compound, symmetry, case, functional, result
CoFe, Pm-3m, "in tension along [111], other stresses relaxed", PBEsol, "minimum phonon frequency over q-points commensurate with a small supercell at a tensile strain of 12.5% (excluding acoustic modes at Γ, imaginary given as negative) 3.21 THz; minimum phonon frequency over q-points commensurate with a small supercell at a tensile strain of 17.5% (excluding acoustic modes at Γ, imaginary given as negative) 1.66 THz"
AlNi3, Pm-3m, "L12 structure, in shear on (111) along [-1-12], other stresses relaxed", PBEsol, "min. phonon freq. (14% shear strain, small-supercell q-points, excl. Γ acoustic modes, imaginary if < 0) 1.32 THz"